Calculated properties

Q: What does PBEsol give for GaBN2 (R3m)?
A: The a-axis lattice constant is 2.881 Å, the lattice parameter c is 14.29 Å, the density is 5.264 g cm⁻³ and the average nearest-neighbor distance ⟨dNN⟩ is 1.649 Å.

Task: estimate the PBE result for a sheet of CoSb2Te4.
Answer: a-axis lattice constant 4.108 Å, average nearest-neighbor distance ⟨dNN⟩ 2.841 Å and vertical distance between the top and bottom atoms 10.44 Å

Q: What does PBEsol give for ZrGe2SiO8 (C2)?
A: The a-axis lattice constant is 7.405 Å, the unit-cell edge length b is 7.347 Å, the lattice parameter c is 7.464 Å, the density is 3.211 g cm⁻³, the average nearest-neighbor distance ⟨dNN⟩ is 1.714 Å and the conventional unit-cell parameter β is 90.51 °.

Task: estimate the PBE result for GaB4P5 (Cm).
Answer: a-axis lattice constant 11.08 Å, unit-cell edge length b 3.324 Å, lattice parameter c 8.223 Å, density 3.355 g cm⁻³, average nearest-neighbor distance ⟨dNN⟩ 2.009 Å and conventional unit-cell parameter β 118.9 °

Q: What does PBEsol give for the tantalum niobium indium selenide TaNbIn2Se4 (P-6m2) (at 1.5 GPa)?
A: The a-axis lattice constant is 3.363 Å, the lattice parameter c is 36.50 Å, the density is 7.609 g cm⁻³, the average nearest-neighbor distance ⟨dNN⟩ is 2.643 Å, the minimum first-shell coordination distance d_min of In is 2.871 Å and the longest In bond length in the first coordination shell is 2.906 Å.

Q: What does PBE+D3(BJ) give for ZrHfSSe3 (P3m1)?
A: The a-axis lattice constant is 3.701 Å, the lattice parameter c is 11.96 Å, the density is 6.308 g cm⁻³, the average nearest-neighbor distance ⟨dNN⟩ is 2.632 Å, the minimum first-shell coordination distance d_min of Hf is 2.663 Å and the longest Hf bond length in the first coordination shell is 2.663 Å.

Q: What does r2SCAN+D3(BJ) give for the niobium tungsten molybdenum sulfide NbWMo2S8 (Pmm2) (-1% (010) biaxial strain)?
A: The a-axis lattice constant is 3.179 Å, the unit-cell edge length b is 12.24 Å, the lattice parameter c is 5.514 Å, the density is 5.612 g cm⁻³, the average nearest-neighbor distance ⟨dNN⟩ is 2.403 Å and the minimum first-shell coordination distance d_min of S is 2.394 Å.

Q: What does PBE give for a two-dimensional crystal of niobium tungsten sulfide NbWS4?
A: The a-axis lattice constant is 3.274 Å, the unit-cell edge length b is 5.683 Å, the average nearest-neighbor distance ⟨dNN⟩ is 2.432 Å, the vertical distance between the top and bottom atoms is 3.144 Å, the minimum first-shell coordination distance d_min of Nb is 2.460 Å and the longest Nb bond length in the first coordination shell is 2.486 Å.

Task: estimate the PBE result for the potassium lanthanum zirconium oxide KLaZr2O6 (Pmma) (-1.5% (001) biaxial strain).
Answer: a-axis lattice constant 5.752 Å, unit-cell edge length b 8.212 Å, lattice parameter c 5.900 Å, density 5.440 g cm⁻³, average nearest-neighbor distance ⟨dNN⟩ 2.177 Å and minimum first-shell coordination distance d_min of O 2.045 Å

Task: estimate the PBE result for PbSnO2 (R3m).
Answer: a-axis lattice constant 3.820 Å, lattice parameter c 18.19 Å, density 7.754 g cm⁻³ and average nearest-neighbor distance ⟨dNN⟩ 2.235 Å

Task: estimate the PBE result for Ag6InBi intermetallic (Pmm2).
Answer: a-axis lattice constant 4.888 Å, unit-cell edge length b 6.201 Å, lattice parameter c 5.291 Å, density 10.05 g cm⁻³ and average nearest-neighbor distance ⟨dNN⟩ 2.974 Å

Q: What does PBEsol give for the gallium aluminum oxide GaAlO3 (Cm) (-0.75% (100) biaxial strain)?
A: The a-axis lattice constant is 12.16 Å, the unit-cell edge length b is 2.961 Å, the lattice parameter c is 5.680 Å, the density is 4.834 g cm⁻³, the average nearest-neighbor distance ⟨dNN⟩ is 1.823 Å and the minimum first-shell coordination distance d_min of O is 1.772 Å.

Task: estimate the PBEsol result for HgBa2CuO4 (P4/mmm).
Answer: a-axis lattice constant 3.863 Å, lattice parameter c 9.580 Å, density 7.001 g cm⁻³, average nearest-neighbor distance ⟨dNN⟩ 2.140 Å, minimum first-shell coordination distance d_min of Ba 2.702 Å and longest Ba bond length in the first coordination shell 2.885 Å
Experimentally, it has a = 3.878, c = 9.507 Å.

Task: estimate the r2SCAN result for RbAg4In6 (P-6m2) (at 8 GPa).
Answer: a-axis lattice constant 7.897 Å, lattice parameter c 4.406 Å, density 8.415 g cm⁻³, average nearest-neighbor distance ⟨dNN⟩ 2.837 Å, minimum first-shell coordination distance d_min of In 2.758 Å and longest In bond length in the first coordination shell 3.497 Å

Q: What does PBEsol give for the yttrium aluminum oxide YAlO3 (R-3c)?
A: The a-axis lattice constant is 5.257 Å, the lattice parameter c is 12.60 Å, the density is 5.417 g cm⁻³, the average nearest-neighbor distance ⟨dNN⟩ is 1.956 Å, the minimum first-shell coordination distance d_min of O is 1.888 Å and the longest O bond length in the first coordination shell is 1.888 Å.
In experiments on YAlO3 (Pnma), the density is 5.37 g/cm³ (298 K, Ce-activated).

Q: What does PBEsol give for TaNbNi2Al4 intermetallic (Cm)?
A: The a-axis lattice constant is 8.926 Å, the unit-cell edge length b is 3.763 Å, the lattice parameter c is 7.573 Å, the density is 7.189 g cm⁻³, the average nearest-neighbor distance ⟨dNN⟩ is 2.646 Å and the conventional unit-cell parameter β is 115.0 °.

Task: estimate the r2SCAN result for the tantalum vanadium carbide Ta2VC3 (I4/mmm) (+0.75% (001) biaxial strain).
Answer: a-axis lattice constant 3.122 Å, lattice parameter c 13.18 Å, density 11.60 g cm⁻³, average nearest-neighbor distance ⟨dNN⟩ 2.141 Å, minimum first-shell coordination distance d_min of C 2.110 Å and longest C bond length in the first coordination shell 2.309 Å

Task: estimate the PBE+D3(BJ) result for Sn2Zr2SSe7 (Cm).
Answer: a-axis lattice constant 24.46 Å, unit-cell edge length b 3.746 Å, lattice parameter c 6.681 Å, density 5.617 g cm⁻³, average nearest-neighbor distance ⟨dNN⟩ 2.663 Å and conventional unit-cell parameter β 104.0 °

Task: estimate the r2SCAN result for Si5C3Ge2 (I-4m2) (+1.5% (001) biaxial strain).
Answer: a-axis lattice constant 3.410 Å, lattice parameter c 24.35 Å, density 3.772 g cm⁻³, average nearest-neighbor distance ⟨dNN⟩ 2.043 Å, minimum first-shell coordination distance d_min of Ge 2.290 Å and longest Ge bond length in the first coordination shell 2.291 Å

Q: What does LDA give for InScSe2 (I4/mcm)?
A: The a-axis lattice constant is 7.676 Å, the lattice parameter c is 6.785 Å, the density is 5.278 g cm⁻³ and the average nearest-neighbor distance ⟨dNN⟩ is 2.745 Å.

Task: estimate the PBE+D3(BJ) result for ScNbSe4 (P-6m2) (+2.4% biaxial strain in the (0001) plane).
Answer: a-axis lattice constant 3.539 Å, lattice parameter c 12.48 Å, density 5.569 g cm⁻³, average nearest-neighbor distance ⟨dNN⟩ 2.651 Å, minimum first-shell coordination distance d_min of Sc 2.682 Å and longest Sc bond length in the first coordination shell 2.682 Å

Task: estimate the r2SCAN result for the scandium gallium oxide ScGaO3 (Cm).
Answer: a-axis lattice constant 11.83 Å, unit-cell edge length b 3.094 Å, lattice parameter c 6.409 Å, density 4.809 g cm⁻³, average nearest-neighbor distance ⟨dNN⟩ 1.940 Å and conventional unit-cell parameter β 106.7 °

Task: estimate the PBE result for PbGe5 (C2/m) (+1.5% uniaxial strain along [100]).
Answer: a-axis lattice constant 16.06 Å, unit-cell edge length b 4.125 Å, lattice parameter c 10.14 Å, density 5.858 g cm⁻³, average nearest-neighbor distance ⟨dNN⟩ 2.546 Å and minimum first-shell coordination distance d_min of Ge 2.455 Å

Task: estimate the rev-vdW-DF2 result for FeI2 (P-3m1) (+1% biaxial strain in the (0001) plane).
Answer: a-axis lattice constant 3.998 Å, lattice parameter c 6.585 Å, density 5.641 g cm⁻³, average nearest-neighbor distance ⟨dNN⟩ 2.811 Å, minimum first-shell coordination distance d_min of I 2.811 Å and longest I bond length in the first coordination shell 2.811 Å
In the lab, unstrained FeI2 (CdI2 type (C6), P-3m1) shows a = 4.05, c = 6.76 Å. In the lab, unstrained FeI2 (hexagonal, P-3m1) shows a density of 5.3 g/cm³ (298 K).